- La1 Zn5 Zr4 (P4/mmm, no. 123): r2SCAN meta-GGA mean interband ε2 from 800 to 2500 nm 33
- C1 Co1 Rh2 Y1 (P4/mmm, no. 123): r2SCAN meta-GGA mean interband ε2 from 800 to 2500 nm 31